{"compound": "ordered Mg0.5Zn0.5Se", "space_group": "No. 156", "system": "neutral point defect Mg_i, 36-atom cell, μi = μi(pure element)", "method": "DFT-LDA", "remark": "doubtful: it includes the strain energy of another functional's geometry", "formation energy E_f [eV]": 1.61}
{"compound": "WTe2 (tungsten ditelluride)", "system": "freestanding sheet", "method": "DFT-LDA", "ionisation energy [eV]": 4.98}
{"compound": "SnBiSbSe4", "space_group": "R3m", "system": "As substituting for Se (next to 3 Bi and 3 Sb), 1 in 16", "method": "PET-OMat-S (machine-learned potential)", "remark": "doubtful: it includes the strain energy of another functional's geometry", "ΔE_sub [eV]": 0.87}
{"compound": "CuAlSiSe4", "space_group": "No. 5", "system": "point defect Mg_Cu, substitution level 1/6", "method": "AM05", "remark": "doubtful", "density of states N(E) averaged over approximately EF ± 0.4 eV [states/eV per atom]": 0.260}
{"compound": "HfWN2", "space_group": "P-6m2", "method": "DFT (PBEsol)", "density of states N(E) averaged over approximately EF ± 0.2 eV [states/eV per atom]": 0.297, "average Fermi velocity [10⁵ m/s]": 2.698}
{"compound": "MoN (molybdenum mononitride)", "space_group": "No. 194", "system": "(11-20) slab, film 7.0 angstroms in thickness", "method": "DFT (r2SCAN)", "density of states N(E) averaged over approximately EF ± 0.2 eV [states/eV per atom]": 0.563}
{"compound": "TaW6", "space_group": "Fmmm", "system": "(010) surface, 6.7 Å film", "method": "DFT (r2SCAN)", "average nearest-neighbor distance [Å]": 2.705, "geometric slab thickness excluding atomic radii [Å]": 4.695, "minimum nearest-neighbour distance [Å]": 2.678}
{"compound": "TaSe2 (tantalum diselenide)", "system": "freestanding sheet", "method": "DFT (PBE)", "lattice constant a [Å]": 3.473, "out-of-plane distance between the outermost atoms [Å]": 3.358}
{"compound": "ZrTiO4", "space_group": "C2/m", "system": "(100) surface, 10.1 Å film", "method": "DFT (r2SCAN)", "remark": "doubtful: it includes the strain energy of another functional's geometry", "surface energy γ [J/m^2]": 1.25}
{"compound": "GeSi2C2Sn(100)", "space_group": "No. 44", "system": "film 7.8 angstroms in thickness", "method": "DFT (r2SCAN)", "density of states N(E) averaged over approximately EF ± 0.2 eV [states/eV per atom]": 0.159}
{"compound": "HgZn2SeTe2", "space_group": "No. 156", "method": "Stillinger-Weber (force field)", "single-crystal elastic constant C44 [GPa]": 19.31, "Poisson's ratio from the Hill-averaged bulk and shear moduli": 0.340, "longitudinal sound speed in the polycrystalline material [km/s]": 3.484, "shear sound speed (polycrystalline) [km/s]": 1.715, "Debye temperature from elastic constants [K]": 188.9}
{"compound": "HfSi4C5(100)", "space_group": "No. 82", "system": "film 7.1 angstroms in thickness", "method": "SevenNet-0 (machine-learned potential)", "surface energy γ [J/m^2]": 3.36}
{"compound": "RuNbO4", "space_group": "No. 22", "method": "DFT (PBE)", "magnetization M [μ_B/atom]": 0.06}
{"compound": "Sc2InGaO6", "space_group": "R3", "method": "DFT (PBE)", "V/N [Å^3/atom]": 11.9}
{"compound": "romarchite (tin monoxide)", "system": "freestanding sheet, layer count 1", "method": "r2SCAN+rVV10", "ionisation energy [eV]": 5.84, "lab value": "SnO (P4/nmm): ionisation energy = 4.65 eV (film, p-type, measured in air, photoelectron spectroscopy in air)"}
{"compound": "MnFe2Ni3(001)", "space_group": "No. 10", "system": "film 18.2 angstroms in thickness", "method": "DFT-LDA", "work function φ [eV]": 4.96}